Calculated properties

HSE06-D3(BJ)//r2SCAN+rVV10 predicts that the reaction O-H* + AlCl3 → O-AlCl2* + HCl (first ligand exchange) on hydroxylated monoclinic ZrO2(-111) surface bearing 2.3 terminal OH, 2.3 bridging OH and 2.3 H2O per nm² (1.33 nm² cell) (remark: not checked against measurements) has a net energy change from isolated reactants to isolated products at the most favorable site examined of -2.31 eV.